Simulation summary

Ni2Ge on GaAs(110) was studied in r²SCAN with HSE06 band edges (remark: this method failed a lab check: a barrier's change between two contacts on one III–V crystal; this method failed a lab check: a barrier's change between two nitrides or other such compounds on Si or Ge), where its electron barrier equals 0.55 eV and its hole barrier equals 0.68 eV.
Ia-3 Dy2O3(110) on F-43m ZnS(110) was studied in r²SCAN+rVV10 with HSE06 band edges (remark: 4f levels left out), where its valence offset (film less substrate) equals -1.53 eV and its conduction offset (film less substrate) equals 0.56 eV.
Within r²SCAN with hybrid band edges, GaN with a Ti2Y2O7 overlayer (remark: a learned potential made the glass; this method failed a lab check: barrier for electrons) is found to have an electron barrier of 1.019 eV.
TiSi on CdS(0001) was studied in r²SCAN with HSE06 band edges (remark: this method failed a lab check: a barrier's change between two contacts on one III–V crystal; this method failed a lab check: a barrier's change between two nitrides or other such compounds on Si or Ge), where its electron barrier equals -0.14 eV and its hole barrier equals 2.30 eV.
the ZrSiS(001)/AlP(100) interface was studied in r²SCAN+rVV10 (remark: this method failed a lab check: work of separation), where its work of separation equals 0.43 J/m².
Within r²SCAN, a film of Cr3Nb on SiO2 (remark: a learned potential made the glass) is found to have an effective work function of 3.951 eV and a work function of the parted electrode of 3.795 eV.
Within r²SCAN+rVV10 with HSE06 band edges, Cu3VS4(110)/Gd2O3(110) (remark: 4f levels left out) is found to have a valence offset (film less substrate) of 1.82 eV and a conduction offset (film less substrate) of -1.57 eV.
Within r²SCAN+rVV10 with HSE06 band edges, a TmIn3(110) contact on Sr2B2O5(001) (remark: this method failed a lab check: a barrier's change between two metals on one substrate; 4f levels left out) is found to have an electron barrier of 0.80 eV and a hole barrier of 5.36 eV.